Simulation summary

a-Si3N4 slab terminated by NH2 (4.3 nm⁻²) and NH (4.3 nm⁻²), reaction N-H* + HfCl4 → N-HfCl3* + HCl at a full inhibitor layer of hexafluoroacetylacetone (enol) (bound by Hhfac + NH2* → C5HO2F6* + NH3; 1.7 per nm²), 1.16 nm² supercell by r2SCAN+rVV10 (remark: one patch of a glass that a learned potential made; the slab has a lower form) → Bader charge of the reacting N atom at the transition state -1.77 e, Bader charge of the reacting H atom at the transition state 0.36 e, Bader charge of the reacting Hf atom at the transition state 2.51 e, Bader charge of the reacting Cl atom at the transition state -0.44 e